First-principles data

orthorhombic Mg2SiO4 in Cmc21, #36, copper substituting for magnesium (4-fold site), 1-in-20 replacement by HSE -> substitution energy 4.24 eV
tetragonal ZrWCoSi2 in I-4m2, #119, molybdenum substituting for tungsten, 1-in-5 replacement by GGA-PBEsol -> substitution energy -0.42 eV
monoclinic In3Ga3N5As in Cm, #8, oxygen substituting for nitrogen (site 4 of 5), 1-in-15 replacement by GGA-PBEsol (remark: doubtful) -> substitution energy -2.30 eV
monoclinic Ga7P6As in Cm, #8, sulfur substituting for phosphorus (site 4 of 6), 1-in-12 replacement by r²SCAN (remark: doubtful) -> substitution energy 0.75 eV
tetragonal PdCuZnAl in P4mm, #99, indium substituting for zinc, 1-in-8 replacement by GGA-PBEsol (remark: doubtful) -> substitution energy 0.43 eV
4H-Ag, substitutional bismuth (site 1 of 2), 1-in-48 replacement by LDA (remark: doubtful: it includes the strain energy of another functional's geometry) -> substitution energy 0.59 eV
cubic Nb3Sn, tungsten substituting for tin, 1-in-8 replacement by GGA-PBEsol -> substitution energy 0.31 eV
triclinic MnSb2Te4 in P-1, #2, copper substituting for manganese (site 2 of 2), 1-in-4 replacement by HSE (remark: not the ground state; doubtful: it includes the strain energy of another functional's geometry) -> substitution energy 1.79 eV